Calculated properties

[DFT-HSE06] Hf2Zr2C3 (P-1), B substituting for C (next to 3 Hf and 3 Zr), 1 in 12 (remark: doubtful: it includes the strain energy of another functional's geometry): substitution energy = 1.13 eV
[BEEF-vdW] β-trisilicon tetranitride, Mn substitutional on Si (Mn_Si), 1 in every 18 substituted: net spin moment of the cell = 2.999 μB, largest spin moment on one atom = 2.494 μB
[DFT-PBEsol] SrAg2SeTe (P3m1), (11-20) facet, slab thickness = 9.0 Å: ionization energy = 4.40 eV
[DFT-PBEsol] MgO (Cm): lattice constant a = 5.635 Å, lattice constant b = 3.253 Å, lattice constant c = 10.57 Å, density = 2.807 g/cm³, mean distance to the nearest neighbour = 1.977 Å, mean distance from Mg to its 4 nearest neighbours = 1.979 Å; vs lab value: MgO (periclase, Fm-3m): density = 3.6 g/cm³ (298 K)
[HSE06+D3(BJ)] Nb2WS4Se2 (Cm) (remark: doubtful: it includes the strain energy of another functional's geometry): energy of formation = -1.04 eV/atom
[DFT-r2SCAN] Ba2LaNbO6 (C2/m), Ni substitutional on Nb (Ni_Nb), 1 in every 4 substituted: net spin moment of the cell = 1 μB, largest spin moment on one atom = 0.299 μB
[DFT-PBEsol] AuAg4Sn, (010)-oriented film, ~9 Å thick, indexed on the ordered crystal's axes, outermost Sn replaced by Ga: mean distance to the nearest neighbour = 2.746 Å, height between the outermost atoms = 7.459 Å, distance from a replaced site to the nearest atom of the rest of the film = 2.651 Å
[DFT (LDA)] Mg5Zn (P4/mmm) (remark: doubtful: it includes the strain energy of another functional's geometry): energy of formation = -0.01 eV/atom
[DFT-PBEsol] SrMg2Rh (Cmcm), (001) facet, slab thickness = 12.0 Å: work function = 3.30 eV
[DFT-PBEsol] BiO2 (dibismuth tetroxide) (C2/c), (001) facet, slab thickness = 9.3 Å: work function = 6.39 eV
[AM05] ThSi2-type yttrium disilicide, Zr substitutional on Y (Zr_Y), 1 in every 10 substituted (remark: doubtful: it includes the strain energy of another functional's geometry): substitution energy = 0.79 eV
[DFT-HSE06] Cs2NaNbOF5 (I4mm): density of states within about 0.4 eV of the Fermi level = 0.279 states/eV per atom
[DFT (LDA)] Ba2IrAgC (P4/mmm): density of states within about 0.4 eV of the Fermi level = 0.432 states/eV per atom
[DFT-r2SCAN] Al3PAsSb (P1), neutral Al vacancy defect (Vac_Al) (site 2 of 6), 48-atom supercell, elemental reference states (remark: doubtful): defect formation energy = 3.46 eV
[r2SCAN-L] IrAl5 (I4/mcm): density of states within about 0.4 eV of the Fermi level = 0.300 states/eV per atom
[SCAN+rVV10] SrAl4O7 (strontium dialuminate) (C2/c), Br substitutional on O (Br_O) (site 1 of 4), 1 in every 28 substituted (remark: doubtful: it includes the strain energy of another functional's geometry): substitution energy = 7.02 eV
[WC] YSc8 (I4/mmm), (110) surface, 13.8 Å film: work function = 2.24 eV
[DFT-PBEsol] WRu3Si2 (P4/mmm), neutral W vacancy defect (Vac_W), 24-atom host supercell: density of states within about 0.4 eV of the Fermi level = 0.484 states/eV per atom
[DFT-PBEsol] Cs3VO2S2 (Imm2): hole mass (harmonic mean over directions) = 3.957 m_e
[DFT-PBEsol] tetragonal indium(II) telluride (I4/mcm): shear modulus (Hill average) = 17.55 GPa, Young's modulus (Hill average) = 43.40 GPa, elastic constant C11 = 43.68 GPa, elastic constant C12 = 15.07 GPa, elastic constant C13 = 17.37 GPa, elastic constant C33 = 64.52 GPa
[r2SCAN0] trirutile-type nickel tantalate, Ru substitutional on Ni (Ru_Ni), 1 in every 4 substituted: calculated gap between filled and empty levels = 3.184 eV, net spin moment of the cell = 6 μB, largest spin moment on one atom = 1.794 μB
[BEEF-vdW] La3Al2O7 (I4/mmm), Sn substitutional on Al (Sn_Al), 1 in every 8 substituted: density of states within about 0.4 eV of the Fermi level = 0.343 states/eV per atom
[DFT-HSE06] monoclinic NaSbS2 (C2/c), (001) surface, 14.2 Å film: surface energy = 0.18 J/m2
[DFT-r2SCAN] Mo3C2Si (P6_3/mmc), Nb substitutional on Mo (Nb_Mo) (6-fold site), 1 in every 24 substituted (remark: doubtful: the cells may differ in a second way, such as a distortion that only some of them made, so their differences needn't come from the stated change): density of states within about 0.4 eV of the Fermi level = 0.616 states/eV per atom
[r2SCAN+SOC] Hf2RuGe2 (P4/mbm), neutral Ru vacancy defect (Vac_Ru), 30-atom host supercell: density of states within about 0.4 eV of the Fermi level = 0.332 states/eV per atom
[r2SCAN+D3(BJ)] MgLa2PtO6 (P2_1/c), Cu substitutional on Mg (Cu_Mg), 1 in every 4 substituted (remark: doubtful): calculated widest gap near the Fermi level = 1.238 eV
[AM05] ordered Zr0.5Ti1.5N (Amm2): density of states within about 0.4 eV of the Fermi level = 0.546 states/eV per atom
[vdW-DF-cx] Ba4NiSbO8 (P2/m): largest spin moment on one atom = 0.810 μB
[DFT-r2SCAN] FeRh2In (Fm-3m), Cu substitutional on Rh (Cu_Rh), 1 in every 16 substituted: density of states within about 0.4 eV of the Fermi level = 0.727 states/eV per atom, spin polarisation near the Fermi level = -51.57 %, net spin moment of the cell = 36.87 μB, largest spin moment on one atom = 3.512 μB
[DFT-r2SCAN] θ-tantalum(III) nitride, Ir substitutional on Ta (Ir_Ta), 1 in every 18 substituted: lattice constant a = 2.939 Å, lattice constant c = 2.889 Å, mean distance from the doped site to its 6 nearest neighbours = 2.380 Å, change in volume per atom = 0.342 %
[DFT-PBEsol] Sr2Ir3PtGa4 (P-4m2), Al substituting for Ga (site 1 of 3), 1 in 16: density of states within about 0.4 eV of the Fermi level = 0.378 states/eV per atom
[DFT-r2SCAN] Pt5Zn2Al (Pbam), Au substituting for Pt (next to 1 Al, 7 Pt and 4 Zn), 1 in 20: substitution energy = 0.41 eV